Calculated properties

Calculations on MgZnO2 (Pmc21) with Hf on 12.5% of the Zn sites (2.6×10²¹ cm⁻³) (ordered alloy, periodic array of neutral dopants, at the undoped r2SCAN lattice, no spin-orbit coupling) with TASK on r²SCAN geometries (remark: not checked against measurements; the host is distorted throughout the cell) yield a shift of the valence band edge on doping (aligned at the host's cores) of -0.201 eV, a spectral weight kept by the valence band edge of 62 % and a share of the valence band edge on Hf of 0.4 %. Calculations on BAs (F-43m) with S on 6.25% of the As sites (2.3×10²¹ cm⁻³) (periodic array of neutral dopants, at the undoped r2SCAN lattice, no spin-orbit coupling) with r2SCAN (remark: not checked against measurements) yield a shift of the valence band edge on doping (aligned at the host's cores) of -0.166 eV, a spectral weight kept by the valence band edge of 97 %, a share of the valence band edge on S of 2.3 %, a shift of the conduction band edge on doping (aligned at the host's cores) of -0.163 eV, a spectral weight kept by the conduction band edge of 96 % and a share of the conduction band edge on S of 7.4 %. With LAK on r²SCAN geometries, we obtain for InAs (F-43m) with P replacing 1.56% of the As atoms (2.8×10²⁰ cm⁻³) (non-SOC calculation, ordered array of charge-neutral dopants, undoped r2SCAN+rVV10 cell parameters) (remark: not checked against measurements) a shift of the valence band edge on doping (aligned at the host's cores) of -0.006 eV, a spectral weight kept by the valence band edge of 100 %, a share of the valence band edge on P of 0.9 %, a shift of the conduction band edge on doping (aligned at the host's cores) of -0.001 eV, a spectral weight kept by the conduction band edge of 100 % and a share of the conduction band edge on P of 0.8 %. With LAK on r²SCAN geometries, we obtain for 4H-SiC (P63mc) with Al on 0.781% of the C sites (3.8×10²⁰ cm⁻³) (periodic array of neutral dopants, site beside 4 Si (quasi-cubic), at the undoped r2SCAN lattice, site symmetry 3m, no spin-orbit coupling) (remark: not checked against measurements; another form is close in energy, and other methods may prefer it) a shift of the valence band edge on doping (aligned at the host's cores) of -0.043 eV, a spectral weight kept by the valence band edge of 87 %, a share of the valence band edge on Al of 0.2 %, a spin splitting of the valence band edge (minority minus majority) of 0.005 eV, a shift of the conduction band edge on doping (aligned at the host's cores) of 0.011 eV and a spectral weight kept by the conduction band edge of 98 %. With TASK on r²SCAN geometries, we obtain for hexagonal InN (P63mc) in which Te substitutes for 1.39% of the N (dopant concentration 4.5×10²⁰ cm⁻³) (neutral dopants arranged periodically, fixed undoped r2SCAN cell, without spin-orbit interaction) (remark: not checked against measurements) a shift of the valence band edge on doping (aligned at the host's cores) of -0.004 eV, a spectral weight kept by the valence band edge of 97 %, a share of the valence band edge on Te of 1.3 %, a shift of the conduction band edge on doping (aligned at the host's cores) of -0.015 eV, a spectral weight kept by the conduction band edge of 98 % and a share of the conduction band edge on Te of 0.5 %. Calculations on GaP (F-43m) with Mg replacing 3.12% of the Ga atoms (7.7×10²⁰ cm⁻³) (neutral dopants arranged periodically, fixed undoped r2SCAN cell, without spin-orbit interaction) with r2SCAN (remark: not checked against measurements) yield a shift of the valence band edge on doping (aligned at the host's cores) of 0.064 eV, a spectral weight kept by the valence band edge of 97 %, a share of the valence band edge on Mg of 0.5 %, a shift of the conduction band edge on doping (aligned at the host's cores) of 0.054 eV, a spectral weight kept by the conduction band edge of 97 % and a share of the conduction band edge on Mg of 0.2 %. Calculations on R3m InGaZnO4 with Sc substituted for 6.25% of the Zn atoms (7.7×10²⁰ cm⁻³) (crystal with separate Ga and Zn layers, neutral dopants in a periodic supercell, undoped r2SCAN lattice parameters, without SOC) with r2SCAN (remark: not checked against measurements) yield a shift of the valence band edge on doping (aligned at the host's cores) of -0.072 eV, a spectral weight kept by the valence band edge of 86 %, a share of the valence band edge on Sc of 0.3 %, a shift of the conduction band edge on doping (aligned at the host's cores) of 0.006 eV, a spectral weight kept by the conduction band edge of 99 % and a share of the conduction band edge on Sc of 0.4 %. With LAK on r²SCAN geometries, we obtain for Se-doped GaAlAs2 (P-4m2, 1.4×10²¹ cm⁻³, 6.25% of As sites substituted) (ordered alloy supercell, periodic charge-neutral doping, pristine r2SCAN lattice constants, SOC not included) (remark: not checked against measurements) a shift of the valence band edge on doping (aligned at the host's cores) of -0.127 eV, a spectral weight kept by the valence band edge of 97 %, a share of the valence band edge on Se of 2.8 %, a shift of the conduction band edge on doping (aligned at the host's cores) of -0.118 eV, a spectral weight kept by the conduction band edge of 98 % and a share of the conduction band edge on Se of 3.0 %. Calculations on GaSb (F-43m) with C replacing 3.12% of the Ga atoms (5.5×10²⁰ cm⁻³) (non-SOC calculation, ordered array of charge-neutral dopants, undoped r2SCAN+rVV10 cell parameters) with r2SCAN (remark: not checked against measurements; its carriers are neither clearly free nor bound) yield a shift of the valence band edge on doping (aligned at the host's cores) of -0.033 eV, a spectral weight kept by the valence band edge of 96 % and a share of the valence band edge on C of 0.6 %. Calculations on Se-substituted Si3Ge (P-4m2, 2.08% of Si atoms replaced, dopant density 7.5×10²⁰ cm⁻³) (ordered alloy, neutral dopants (periodic supercell), site neighbored by 2 Si and 2 Ge, pristine r2SCAN lattice, site symmetry mm2, spin-orbit coupling excluded) with r2SCAN (remark: not checked against measurements; another form is close in energy, and other methods may prefer it; its carriers are neither clearly free nor bound) yield a shift of the valence band edge on doping (aligned at the host's cores) of -0.101 eV, a spectral weight kept by the valence band edge of 96 %, a share of the valence band edge on Se of 2.2 %, a shift of the conduction band edge on doping (aligned at the host's cores) of -0.054 eV, a spectral weight kept by the conduction band edge of 95 % and a share of the conduction band edge on Se of 2.3 %. With HSE06 on r²SCAN geometries, we obtain for crystalline ZnTe (F-43m) containing 6.25 Cl_Te impurities per hundred Te sites (1.1×10²¹ cm⁻³) (non-SOC calculation, ordered array of charge-neutral dopants, undoped r2SCAN+rVV10 cell parameters) (remark: not checked against measurements) a shift of the valence band edge on doping (aligned at the host's cores) of -0.141 eV, a spectral weight kept by the valence band edge of 91 %, a share of the valence band edge on Cl of 0.9 %, a shift of the conduction band edge on doping (aligned at the host's cores) of -0.442 eV, a spectral weight kept by the conduction band edge of 82 % and a share of the conduction band edge on Cl of 4.3 %. With LAK on r²SCAN+rVV10 geometries, we obtain for 2H-WS2 (P63/mmc) with a substitutional F_S density of 7.7×10²⁰ cm⁻³ (2.08% of the S sublattice) (bulk van der Waals crystal, ordered neutral dopants, lattice fixed at undoped-host r2SCAN+rVV10 values, m (Cs) site, without spin-orbit coupling) (remark: not checked against measurements; another form is close in energy, and other methods may prefer it) a shift of the valence band edge on doping (aligned at the host's cores) of -0.013 eV, a spectral weight kept by the valence band edge of 95 %, a share of the valence band edge on F of 0.4 %, a spin splitting of the valence band edge (minority minus majority) of 0.020 eV, a shift of the conduction band edge on doping (aligned at the host's cores) of -0.009 eV and a spectral weight kept by the conduction band edge of 87 %.